Calculated properties

[r²SCAN+rVV10] fluorine-functionalized amorphous Al2O3 at a coverage of 7.2 F/nm², reaction F* + Hf(MeCp)2Me(OMe) → OMe* + Hf(MeCp)2MeF (Hf(MeCp)2Me(OMe) = methoxo(methyl)bis(methylcyclopentadienyl)hafnium), 2.22 nm² cell (remark: one patch of a glass that a learned potential made; the slab has a lower form): length of the new O-Al bond in the product = 1.69 angstrom